First-principles data

triclinic W2UNa2O10 [P-1], hole transport; r2SCAN+SOC; maximum power factor per unit relaxation time (PF/τ) at 300 K: 6.0 ×10¹⁰ W/(m K² s); maximum power factor per unit relaxation time (PF/τ) at 600 K: 8.7 ×10¹⁰ W/(m K² s); maximum power factor per unit relaxation time (PF/τ) at 900 K: 9.2 ×10¹⁰ W/(m K² s)
monoclinic AuBaSe3 [P21/m], hole transport; r2SCAN+SOC (remark: The undoped crystal's own electrons and holes change the coefficient by 10 μV/K or more up to 10²¹ per cm³ at 300 K, up to 10²¹ at 600 K and up to 10²¹ at 900 K, and the second set's often at heavier doping and lower temperature too. Those values, of which some even have their sign reversed, hang on the overlap, and on giving electrons and holes the same relaxation time. r2SCAN can close a real gap. HSE06 gives these bands no gap); maximum power factor per unit relaxation time (PF/τ) at 300 K: 0.028 ×10¹⁰ W/(m K² s); maximum power factor per unit relaxation time (PF/τ) at 600 K: 0.023 ×10¹⁰ W/(m K² s); maximum power factor per unit relaxation time (PF/τ) at 900 K: 0.016 ×10¹⁰ W/(m K² s)
Ga2AlSb3 [I-4m2], electrons; HSE06+SOC; maximum S²σ/τ at 900 K for abs(S) ≥ 100 μV/K: 84 ×10¹⁰ W/(m K² s)
triclinic VO2 [P-1]; r2SCAN+U; square root of the a-axis mean-square displacement of V at 298 K: 0.067 Å; √⟨u_b²⟩ of V at 298 K: 0.068 Å; 298 K rms displacement ⟨u_c²⟩^(1/2) of vanadium atoms: 0.067 Å; square root of the a-axis mean-square displacement of O at 298 K: 0.082 Å; √⟨u_b²⟩ of O at 298 K: 0.082 Å; 298 K rms displacement ⟨u_c²⟩^(1/2) of oxygen atoms: 0.083 Å